Sc3InAl2 (space group P4/mmm); r2SCAN; density of states at the Fermi energy: 0.49 per eV per atom
Ba5PdAg2O (space group Cmc21); r2SCAN; density of states at the Fermi energy: 0.48 per eV per atom
Sc5ZrAu6 (space group Immm); r2SCAN; density of states at the Fermi energy: 0.67 per eV per atom
tetragonal CoTiSc (space group P4/nmm); r2SCAN; density of states at the Fermi energy: 1.39 per eV per atom
Pd3ZnIn2 (space group P4/mmm); r2SCAN; density of states at the Fermi energy: 0.33 per eV per atom
Y3Zn2Si4 (space group C2/m); r2SCAN; density of states at the Fermi energy: 0.26 per eV per atom
tetragonal AlZnFe14 (space group P4/mmm); r2SCAN; density of states at the Fermi energy: 0.59 per eV per atom
Sc3Ir (space group Immm); r2SCAN; density of states at the Fermi energy: 0.84 per eV per atom
Ti3Pd4Si4 (space group Immm); r2SCAN; density of states at the Fermi energy: 0.29 per eV per atom
tetragonal Fe2YGeSi (space group I4mm); r2SCAN; density of states at the Fermi energy: 0.27 per eV per atom
rhombohedral SnPu3Rb4Te8 (space group R-3m); r2SCAN+rVV10; density of states at the Fermi energy: 0.73 per eV per atom
Zr3Ru4Sb (space group R-3m); r2SCAN; density of states at the Fermi energy: 0.58 per eV per atom
monoclinic Pd2BaSi2 (space group C2/m); r2SCAN; density of states at the Fermi energy: 0.31 per eV per atom
hexagonal Ga3NiTa2 (space group P63/mmc); r2SCAN; density of states at the Fermi energy: 0.32 per eV per atom
cubic AuPtTi6 (space group Pm-3); r2SCAN; density of states at the Fermi energy: 0.74 per eV per atom
cubic La7Ca (space group Fm-3m); r2SCAN; density of states at the Fermi energy: 1.03 per eV per atom